CdTi2C in R-3m; LAK; density of states within about 0.4 eV of the Fermi level 0.462 states/eV per atom
Pd2NiPtSi2 in P-4m2, superlattice period 1 + 1; DFT (r2SCAN); density of states within about 0.4 eV of the Fermi level 0.190 states/eV per atom
YSiGe in I-4m2, superlattice period 1 + 1; DFT (LDA); density of states within about 0.4 eV of the Fermi level 0.381 states/eV per atom
BaCoRhAsP in C222, superlattice period 1 + 1; OFR2; density of states within about 0.4 eV of the Fermi level 0.780 states/eV per atom
α-VIr in Cmmm; DFT-PBEsol; density of states within about 0.4 eV of the Fermi level 0.752 states/eV per atom
CdNiSn2N4 in I-4, 1 + 1 superlattice; LAK; density of states within about 0.4 eV of the Fermi level 0.285 states/eV per atom; spin polarisation near the Fermi level -96.06 %; largest spin moment on one atom 1.560 μB
ScAuCd in P4/mmm; DFT (r2SCAN); density of states within about 0.4 eV of the Fermi level 0.480 states/eV per atom
IrRhSi2 in P2_1/m, superlattice period 1 + 1; DFT-PBEsol; density of states within about 0.4 eV of the Fermi level 0.330 states/eV per atom
LaAg2AlPb in I4mm, 3 + 3 superlattice; MS-PBEl; density of states within about 0.4 eV of the Fermi level 0.457 states/eV per atom
CaRhGeN in P4/nmm; hybrid DFT (HSE06); density of states within about 0.4 eV of the Fermi level 0.176 states/eV per atom
Ag2Ga in Cmcm; r²SCAN+SOC; density of states within about 0.4 eV of the Fermi level 0.270 states/eV per atom
ZrCu in Cmmm; BEEF-vdW (remark: doubtful: it relaxed to a cell whose proportions differ from the given one's by over 8%); density of states within about 0.4 eV of the Fermi level 1.150 states/eV per atom
Sc3BiSeS in Pmmn, superlattice period 2 + 2; DFT-PBEsol; density of states within about 0.4 eV of the Fermi level 0.518 states/eV per atom
IrCo4 in I4/m; WC; density of states within about 0.4 eV of the Fermi level 1.573 states/eV per atom; spin polarisation near the Fermi level -9.80 %; largest spin moment on one atom 1.185 μB
2H-niobium(IV) sulfide; HSE06+D3(BJ); density of states within about 0.4 eV of the Fermi level 0.593 states/eV per atom
TaNbS4 in P-3m1, 2 + 2 superlattice; DFT (LDA); density of states within about 0.4 eV of the Fermi level 0.684 states/eV per atom
Hf4Cr2ZnCd in Pmmm, 1 + 1 superlattice; TM; density of states within about 0.4 eV of the Fermi level 1.025 states/eV per atom
Ba2Cu2BiAs in P-6m2, superlattice period 1 + 1; DFT (r2SCAN); density of states within about 0.4 eV of the Fermi level 0.224 states/eV per atom
InSn in P4/mmm, superlattice period 1 + 1; DFT-PBEsol; density of states within about 0.4 eV of the Fermi level 0.501 states/eV per atom
Ag3Au3Sn2 in Pmm2, superlattice period 1 + 1; DFT (r2SCAN); density of states within about 0.4 eV of the Fermi level 0.286 states/eV per atom
B2 ruthenium monosilicide; EV93; density of states within about 0.4 eV of the Fermi level 0.148 states/eV per atom
Hf2Zr2MnFe3 in P4mm, superlattice period 2 + 2; DFT (r2SCAN); density of states within about 0.4 eV of the Fermi level 1.010 states/eV per atom; spin polarisation near the Fermi level -43.39 %; largest spin moment on one atom 2.888 μB
A15 trivanadium silicide in Pm-3n; DFT-PBEsol; density of states within about 0.4 eV of the Fermi level 1.244 states/eV per atom
PdPtTe2 in P-6m2, superlattice period 4 + 4; DFT (r2SCAN) (remark: doubtful: the k-mesh, or the interpolation on it, may be too coarse); density of states within about 0.4 eV of the Fermi level 0.529 states/eV per atom